DFT results

| crystal | symmetry | case | method | remark | result |
|---|---|---|---|---|---|
| Pca2_1 Hf0.5Zr0.5O2:(Y,Ga) with 3.12% Y and 3.12% Ga on the cation sublattice and 1.56% charge-compensating V_O on the O sublattice | - | stress-free, one quasi-random Hf15Zr15YGaO63 cell, uniform polarization reversal through the tetragonal structure | HSE06 on r2SCAN+rVV10 geometries | not checked against measurements | activation barrier for ferroelectric switching 38.6 meV per formula unit |
| gaseous BH2(OiPr) | - | name: isopropoxyborane | ωB97M-V//ωB97X-D3(BJ) | - | proportion of O 2p character in the vertically ionised molecular orbital 40 %; proportion of H 1s character in the vertically ionised molecular orbital 37 %; proportion of B 2p character in the vertically ionised molecular orbital 11 %; proportion of C 2p character in the vertically ionised molecular orbital 6 %; r.m.s. radius of the orbital that loses an electron on vertical ionisation 1.7 Å |
| Ru(0001) with O adatoms occupying 25% of the hcp hollow sites in a (2×2) array | - | (dimethylamino)trimethylsilane adsorbed, 1.01 nm² cell, gas at 10 Pa | transition-state theory on r2SCAN+rVV10 | not checked against measurements | log10 θeq of the intact molecule at 250 °C, neglecting reactions -3.3 |
| HCl-induced splitting of Ga(OH)F(H2O)-OGa(OH)2(H2O) (Ga2O3 model cluster) at its Ga–O bond under aqueous conditions | - | 3 further explicit waters, etchant at 1 mol/L, its parts already together, a path on which the metal first binds the new group | LC-ωPBE-D3(BJ)/SMD//B3LYP-D4 | this method missed its lab check; the metal has fewer neighbors than in many solids, so may react far more easily than its film; the metal may hold too few waters; ωB97M-V's barriers on metals are below measured ones; forms with a further bridge, which can be much lower, were left out | Δ‡G at 25 °C (greatest increase from the reactants or any preceding local minimum) 44.2 kJ/mol; log10 of the Eyring rate constant per bond (s⁻¹) at 25 °C and 1 M preassociated etchant 5.1 |
| Cu_i in a-SiN:H ([H] = 20 at.%) | - | charge 0, mean over cells | DD-PBE0 on r2SCAN geometries | not checked against measurements; the glass is a bond-switching model; charge or spin leaves the guest in some cells; the guest binds to a flaw of the glass in some cells | effective migration barrier over 10 Å, measured from the lowest site 1.45 eV |
| polar orthorhombic Pca21 phase of HfO2 in which yttrium replaces 12.5% of the cations, filling consecutive cation planes normal to c one at a time, and 3.12% of the oxygen atoms are removed for charge balance | - | stress-free, Hf28Y4O62 cell | r2SCAN+rVV10 | not checked against measurements; a more distorted form of the stress-free polar phase is lower | polycrystalline bulk modulus in the Hill approximation 217 GPa; arithmetic mean of the Voigt and Reuss shear moduli 104 GPa |
| YAG (Al5Y3O12) | Ia-3d, #230 | Na_Y defect | HSE06 hybrid DFT | - | no-phonon line energy for electron trapping by the defect in charge state -1 4.94 eV; dFC (electron capture, initial charge state -1) 1.30 eV; average phonon energy ⟨ħω⟩ for electron trapping at a defect of charge -1 67 meV; lower bound on the Huang–Rhys factor S for electron capture in charge state -1 19.5; classical ΔEb for nonradiative electron capture at charge -1 2.55 eV; peak photon energy emitted if electron capture by the -1 charge state is radiative 3.64 eV |
| a 2-atom Co cluster on Si0.5Ge0.5(100)-(2×1), with one H on each dimer atom | - | lowest form found, including any reaction with the surface | HSE06+D3(BJ)//r2SCAN+rVV10 | the same calculation in r2SCAN+rVV10 missed its lab check; an atom lies within the surface; includes the cost of raising sunken adatoms to the surface; it reacts with the surface, and a lower structure may well be missing; the program warned about an electronic state | cluster binding energy per atom vs. separated adatoms on the surface (positive = bound) -0.34 eV |
| the aqueous cleavage of the Si-Si bond of SiH2(OH)-SiH2BH3⁻ (a cluster model of boron-doped silicon) by F⁻ | - | 3 further explicit waters, etchant at 1 mol/L, an alternative to the lowest path found, associative path | r2SCAN-D4/SMD//B3LYP-D4 | this method missed its lab check; rough, as a constrained structure stands in for a saddle; continuum solvation is poor at so high a charge | Δ‡G at 25 °C (greatest increase from the reactants or any preceding local minimum) 119.3 kJ/mol |
| bixbyite In2O3 | Ia-3, #206 | F_O–F_i complex, charge +1, spin 1/2, about C1 symmetry, nucleus: In with 6 O at 2.09 to 2.22 Å, 2.09 Å from the atom with the most spin | HSE06 hybrid DFT | the isotropic part lacks core polarization | ¹¹⁵In isotropic hyperfine constant -295 MHz; ¹¹⁵In dipolar hyperfine coupling T (A∥ = A_iso + 2T) 6.00 MHz |
| Ti substituting for Cu at the Σ5 (310)[001] symmetric tilt grain boundary in θ-CuAl2 | - | substituting for Cu 1.6 Å from the boundary plane, one solute atom per 0.91 nm² | r2SCAN meta-GGA | not checked against measurements; a lower, rearranged form isn't counted | ΔE_seg from a substitutional site in bulk CuAl2 (negative = attractive) -0.47 eV |
| step in which adsorbed CHCHCHO and adsorbed O react to give adsorbed CHCHCO and adsorbed OH on Cu(111) | - | - | optB88-vdW//rev-vdW-DF2 | not checked against measurements | energy change of the surface reaction, each species adsorbed on its own -0.02 eV |